Computed values

Compound; Symmetry; Theory; Remark; Result; experiment
Ga(OH)2Cl; P21/c; r2SCAN+rVV10; -; "separation between the STH level and the top of the valence band 2.97 eV; energy gain upon hole self-trapping 1.15 eV"; -
Ag2Ga2SeS3; C2; DFT-r2SCAN; -; volume 22.3 A^3/atom; -
In2CaSe4 (100); Pnma; r2SCAN+rVV10; -; IP 5.33 eV; -
Cu2HgSnTe4; Pnma; r2SCAN+rVV10; -; "mass per unit volume 6.67 g/cm³; ΔE vs. competing phases 33 meV atom⁻¹; atomization energy per atom 2.94 eV per atom"; Cu2HgSnTe4 (tetragonal, I-42m): density 6.81 g/cm³ (calculated from X-ray cell)
KHf3V8O24; P1; DFT-HSE06; -; formation energy from the elements -2.76 eV per atom; -
Zn11Ni9Al2O24H2; C2/m; r2SCAN+U; -; bulk modulus B_0 182 GPa; -
TiZn4Mg11S16; I-42m; DFT-r2SCAN; the magnetic order is undecided; "largest atomic magnetic moment 1.42 μ_B; magnetisation μ_0M 0.03 T; magnetic energy difference ΔE = E_other − E_FM (lowest-energy other order) 0.0 meV per magnetic atom"; -
Nb3Tl4NaO14; R-3m; DFT-r2SCAN; -; "mass per unit volume 7.67 g/cm³; ΔE vs. competing phases 20 meV atom⁻¹; atomization energy per atom 5.01 eV per atom"; -